Calculated properties

DFT (PBEsol) gives Sn2ZrSr3O9 in Cmmm a lattice constant a of 5.770 Å, a lattice constant b of 17.31 Å, a lattice constant c of 4.102 Å, a density of 5.962 g/cm³, a mean distance to the nearest neighbour of 2.195 Å and a mean distance from Sn to its 6 nearest neighbours of 2.038 Å. DFT (PBE) predicts that a nanosheet of ordered Sn0.5Ge0.5Se0.5Te0.5 in Pmc2_1 (1 layer) (remark: doubtful) has an ionization energy of 4.15 eV. DFT (PBE) predicts that InYO3 in C2/m has a density of 5.752 g/cm³, a mean distance to the nearest neighbour of 2.157 Å, a lattice constant a of 12.29 Å, a lattice constant b of 3.402 Å, a lattice constant c of 7.225 Å and a β of the conventional cell of 105.8 °. DFT (PBE) predicts that nitrogen-site sulfur (site 3 of 4) in ordered W0.5Mo0.5N in P3m1 (under -1.6% of biaxial strain in the (0001) plane, 6.25% S) has a lattice constant a of 2.812 Å, a lattice constant c of 11.84 Å, a mean distance from the doped site to its 6 nearest neighbours of 2.306 Å and a change in volume per atom of 1.761 %. optB86b-vdW predicts that a neutral sulfur antisite on the molybdenum site in ordered W0.5Mo0.5SSe in P3m1 (24-atom cell, from the pure elements) (remark: doubtful: it includes the strain energy of another functional's geometry) has a defect formation energy of 5.63 eV. Experiment gives bulk SrO (Fm-3m) a band gap of 5.77 eV. DFT (PBEsol) predicts that the (001) surface of rock-salt SrO in Fm-3m (10.3 Å film) has a theoretical band gap of 2.51 eV. DFT-LDA gives a nanosheet of CdCl2-type NiI2 (4 layers) (remark: not the ground state) a net moment of 0.63 μB/atom. DFT-LDA gives phosphorus-site silicon in B3N2P in P3m1 (1 in 4) (remark: doubtful: it includes the strain energy of another functional's geometry) a substitution energy of 1.25 eV.